A (100)-oriented surface of orthorhombic BiRuS [Pbca] was studied in r2SCAN, where its γ_surf equals 0.93 J m⁻².